First-principles data

r2SCAN run on an O vacancy with added 2 H near the interface of HfO2 on Si(001), 6.5 Å into the amorphous HfO2 from interface 1, the upper (001) face of Si against HfO2 (remark: one site in one model; shallow levels aren't counted) finished: preferred charge state for a Fermi level at the Si valence-band edge = 2 e, stable charge state with the Fermi level at the conduction band minimum of Si = 0.00 e
HSE06 run on interstitial B near the interface of Si4O5N2 on Si(001), 0.5 Å into the amorphous Si4O5N2 from interface 2, bonded to 1 O + 2 Si at charge +1, bonded to 1 N + 1 O + 1 Si at charge -1 (remark: one site in one model; shallow levels aren't counted; includes a wider rearrangement of the stack; its depth differs with its charge) finished: preferred charge state for a Fermi level at the Si valence-band edge = 1 e, stable charge state with the Fermi level at the conduction band minimum of Si = -1 e
HSE06 run on near-interfacial oxygen vacancy in the Al2O3/Si(001) system, 2.3 Å into the amorphous Al2O3 from interface 2, the lower (001) face of Si against Al2O3, at a site bonded to 3 Al (remark: one site in one model; shallow levels aren't counted; includes a wider rearrangement of the stack; a lower structure may be missing) finished: preferred charge state for a Fermi level at the Si valence-band edge = 2 e, stable charge state with the Fermi level at the conduction band minimum of Si = 1 e
HISS run on interstitial O atom near the interface of a HfSiO4 layer on Si(001), 0.8 Å into the amorphous HfSiO4 from interface 2, the lower (001) face of Si against HfSiO4, bonded to 2 Hf at charge 0, bonded to 1 Hf + 1 Si at charge -2 (remark: one site in one model; shallow levels aren't counted; includes a wider rearrangement of the stack; the defect moves or rebonds away from this site; its depth differs with its charge) finished: preferred charge state for a Fermi level at the Si valence-band edge = 0.00 e, stable charge state with the Fermi level at the conduction band minimum of Si = -2 e